{"compound": "rhombohedral Hg6MgSe5Te2", "space_group": "No. 160", "system": "biaxial ε∥ = -1.6%, (0001) plane", "method": "r2SCAN meta-GGA", "volume [Å³/atom]": 30.3}
{"compound": "tetragonal SnCs2Cl2I2", "space_group": "No. 139", "system": "biaxial ε∥ = +0.8%, (100) plane", "method": "HISS+SOC", "lowest optical phonon at the zone centre (negative if imaginary) [cm⁻¹]": -107.6}
{"compound": "tetragonal intermetallic Pd2Cu2InSn", "space_group": "No. 107", "system": "biaxial ε∥ = +1.6%, (110) plane", "method": "HSE06 hybrid DFT", "calculated band gap [eV]": 0.00}
{"compound": "BaMg4Sn2Si", "space_group": "P4/mmm", "system": "on the lattice of BaMg4Ge2Si", "method": "r2SCAN meta-GGA", "mean distance to the nearest neighbour [Å]": 2.840, "mean distance from the Sn site to its 5 nearest neighbours [Å]": 2.760}
{"compound": "orthorhombic scandium aluminum nitride Sc2Al3N5", "space_group": "No. 44", "method": "TPSSh", "calculated smallest direct gap [eV]": 3.457}
{"compound": "tetragonal rubidium silver cadmium telluride RbAgCdTe2", "space_group": "No. 119", "method": "WC", "calculated smallest direct gap [eV]": 0.960}
{"compound": "TiTaNi2Al4", "space_group": "Pmm2", "system": "-2% uniaxial strain along [001]", "method": "HSE06 hybrid DFT", "calculated band gap [eV]": 0.00}
{"compound": "monoclinic In5P4Sb", "space_group": "No. 8", "system": "+3% strain applied along the [100] axis", "method": "HSE06 hybrid DFT", "volume [Å³/atom]": 27.8}
{"compound": "rhombohedral AlGa2BP4", "space_group": "No. 160", "system": "biaxial ε∥ = -0.75%, (11-20) plane", "method": "r2SCAN meta-GGA", "lowest optical phonon at the zone centre (negative if imaginary) [cm⁻¹]": 72.62}
{"compound": "monoclinic calcium yttrium scandium telluride Ca4YScTe6", "space_group": "No. 12", "method": "HSE06 hybrid DFT", "density of states within about 0.4 eV of the Fermi level [states/eV per atom]": 0.354}
{"compound": "cubic intermetallic RuSn", "space_group": "No. 221", "method": "TM", "volume [Å³/atom]": 16.4}
{"compound": "MoPt2Co", "space_group": "P4/mmm", "method": "SevenNet-l3i5 (machine-learned potential)", "bulk modulus [GPa]": 222}